{"formula": "K2HF", "sg": "R-3m, No. 166", "case": "neutral K vacancy, cell size N_atoms = 52", "xc": "DFT (r2SCAN)", "net spin moment of the cell [μB]": 1, "largest spin moment on one atom [μB]": 0.166}
{"formula": "MgZn7O8", "sg": "C2, No. 5", "case": "neutral Zn vacancy (site 1 of 4), cell size N_atoms = 32", "xc": "WC", "net spin moment of the cell [μB]": 1.927, "largest spin moment on one atom [μB]": 0.332}
{"formula": "MgAcReO6", "sg": "P312, No. 149", "case": "neutral Re interstitial, cell size N_atoms = 27", "xc": "DFT (r2SCAN)", "net spin moment of the cell [μB]": 1, "largest spin moment on one atom [μB]": 1.213}
{"formula": "stannite Cu2ZnSiTe4", "case": "vanadium atom occupying a Zn lattice site, sublattice concentration 1/5", "xc": "DFT (r2SCAN)", "net spin moment of the cell [μB]": 3, "largest spin moment on one atom [μB]": 2.702}
{"formula": "V4Co5Sb5", "sg": "I-4, No. 82", "case": "neutral Co vacancy (7-fold site), cell size N_atoms = 28", "xc": "DFT (r2SCAN)", "net spin moment of the cell [μB]": 1, "largest spin moment on one atom [μB]": 1.071}
{"formula": "Ga2Se3", "sg": "I41md, No. 109", "case": "neutral Se-on-Ga antisite defect, cell size N_atoms = 40", "xc": "DFT (r2SCAN)", "net spin moment of the cell [μB]": 1, "largest spin moment on one atom [μB]": 0.337}
{"formula": "4H-SiC", "case": "Cd atom occupying a Si lattice site (site 2 of 2), sublattice concentration 1/16", "xc": "DFT (LDA)", "remark": "doubtful", "net spin moment of the cell [μB]": 0.108, "largest spin moment on one atom [μB]": 0.013}
{"formula": "Bi2O2Se", "sg": "I4/mmm", "case": "Fe substituting for Bi, 1 in 10", "xc": "DFT (r2SCAN)", "net spin moment of the cell [μB]": 5, "largest spin moment on one atom [μB]": 3.847}
{"formula": "InAl6Sb7", "sg": "R3m, No. 160", "case": "neutral Al vacancy (site 6 of 6), cell size N_atoms = 42", "xc": "DFT (r2SCAN)", "remark": "doubtful: the moment doesn't fit the electron count, so bands are partly filled on this k-mesh", "net spin moment of the cell [μB]": 1.667, "largest spin moment on one atom [μB]": 0.190}
{"formula": "P2S5", "sg": "C2/c, No. 15", "case": "Si atom occupying a P lattice site, sublattice concentration 1/8", "xc": "r2SCAN+D3(BJ)", "net spin moment of the cell [μB]": 1, "largest spin moment on one atom [μB]": 0.340}
{"formula": "BaZrO3", "sg": "I4/mcm, No. 140", "case": "Mg atom occupying a Zr lattice site, sublattice concentration 1/8", "xc": "DFT (r2SCAN)", "remark": "doubtful", "net spin moment of the cell [μB]": 2}
{"formula": "Ba2ZrTiN4", "sg": "P4mm, No. 99", "case": "C atom occupying a N lattice site (next to 1 Zr), sublattice concentration 1/16", "xc": "WC", "remark": "doubtful", "net spin moment of the cell [μB]": 1}
{"formula": "CaI2", "sg": "R-3m", "case": "Se substituting for I, 1 in 24", "xc": "BEEF-vdW", "net spin moment of the cell [μB]": 1.002}
{"formula": "SrTa4O11", "sg": "P6322, No. 182", "case": "Y atom occupying a Ta lattice site (site 1 of 2), sublattice concentration 1/8", "xc": "DFT-PBEsol", "net spin moment of the cell [μB]": 2, "largest spin moment on one atom [μB]": 0.274}
{"formula": "GaAl4P4As", "sg": "I-4, No. 82", "case": "neutral Ga vacancy, cell size N_atoms = 40", "xc": "mBJ", "net spin moment of the cell [μB]": 3, "largest spin moment on one atom [μB]": 0.312}
{"formula": "Ba3NiN2O", "sg": "P4/mmm, No. 123", "case": "As atom occupying an O lattice site, sublattice concentration 1/4", "xc": "r2SCAN+rVV10", "net spin moment of the cell [μB]": 7, "largest spin moment on one atom [μB]": 0.989}
{"formula": "BaLa2FeS5", "sg": "I4/mcm, No. 140", "case": "Sb atom occupying a Fe lattice site, sublattice concentration 1/4", "xc": "r2SCAN+rVV10", "net spin moment of the cell [μB]": 11, "largest spin moment on one atom [μB]": 3.258}
{"formula": "LaTaN2O", "sg": "Pmc21, No. 26", "case": "Ca atom occupying a La lattice site (8-fold site), sublattice concentration 1/8", "xc": "r2SCAN+D3(BJ)", "net spin moment of the cell [μB]": 1, "largest spin moment on one atom [μB]": 0.173}
{"formula": "LiNbO3-type MgTiO3", "sg": "R3c, No. 161", "case": "W atom occupying a Ti lattice site, sublattice concentration 1/8", "xc": "optPBE-vdW", "net spin moment of the cell [μB]": 1.999, "largest spin moment on one atom [μB]": 0.955}
{"formula": "LiF2H", "sg": "P63/mmc, No. 194", "case": "neutral H interstitial, cell size N_atoms = 32", "xc": "mBEEF", "net spin moment of the cell [μB]": 1, "largest spin moment on one atom [μB]": 0.409}
{"formula": "tetradymite-type Bi2Se2Te", "case": "Ru atom occupying a Bi lattice site, sublattice concentration 1/14", "xc": "BEEF-vdW", "remark": "doubtful: the moment doesn't fit the electron count, so bands are partly filled on this k-mesh", "net spin moment of the cell [μB]": 0.751, "largest spin moment on one atom [μB]": 0.418}
{"formula": "Y2ZrO5", "sg": "C2/c", "case": "neutral Zr vacancy, 32-atom cell", "xc": "r2SCAN+D3(BJ)-ATM", "remark": "doubtful: the cell, or its vacuum, may be too small for this result", "net spin moment of the cell [μB]": 2, "largest spin moment on one atom [μB]": 0.714}
{"formula": "Mg2Al2S2Se3", "case": "neutral Al-on-Mg antisite defect in a sheet, cell size N_atoms = 36", "xc": "HISS", "remark": "doubtful", "net spin moment of the cell [μB]": 0.500, "largest spin moment on one atom [μB]": 0.021}
{"formula": "cristobalite-type GeO2", "sg": "P41212, No. 92", "case": "Cu atom occupying a Ge lattice site, sublattice concentration 1/8", "xc": "PBEsol+U", "net spin moment of the cell [μB]": 3, "largest spin moment on one atom [μB]": 0.986}